Calculated properties

## HfTiV₂O₈ in C222, orthorhombic
TPSS results
density of states within about 0.4 eV of the Fermi energy: 0.419 states/eV per atom
spin polarization near EF: 95.55 %
maximum local spin moment: 0.996 μB

## ZrTiGe2Si2 in C2
PBE results
density of states within about 0.4 eV of the Fermi energy: 0.355 states/eV per atom

## SrPdPt₄ in P-6m2, hexagonal
r2SCAN+rVV10 results
density of states within about 0.4 eV of the Fermi energy: 0.623 states/eV per atom

## LiSnTeSe in R3m, rhombohedral, Br incorporated on the Se sublattice, 14.3% Br doping
PBEsol results
density of states within about 0.4 eV of the Fermi energy: 0.357 states/eV per atom

## Ag₃Sb in Pmm2, orthorhombic
rSCAN results
density of states within about 0.4 eV of the Fermi energy: 0.293 states/eV per atom

## IrO2 in P42/mnm
PBEsol results
density of states within about 0.4 eV of the Fermi energy: 0.468 states/eV per atom

## Sn₂GeSi₅ in R3m, rhombohedral, P incorporated on the Si sublattice (next to 4 Si), 1 in every 20 substituted
PBEsol results
density of states within about 0.4 eV of the Fermi energy: 0.139 states/eV per atom

## cubic perovskite KBiO3 in Pm-3m
WC results
remark: doubtful
density of states within about 0.4 eV of the Fermi energy: 0.382 states/eV per atom

## GeSSe in P3m1, trigonal, P incorporated on the S sublattice (site 1 of 2), 25% P doping
LDA results
density of states within about 0.4 eV of the Fermi energy: 0.293 states/eV per atom

## HfZr₃N₄ in Pmmm, orthorhombic
r2SCAN results
density of states within about 0.4 eV of the Fermi energy: 0.306 states/eV per atom

## Ti₂PtNiSi₂ in Pmn2₁, orthorhombic
PBEsol results
density of states within about 0.4 eV of the Fermi energy: 0.477 states/eV per atom

## HfTa₂NbC₄ in P2/m, monoclinic, neutral Ta vacancy defect (site 2 of 2), 32-atom supercell
PBEsol results
density of states within about 0.4 eV of the Fermi energy: 0.266 states/eV per atom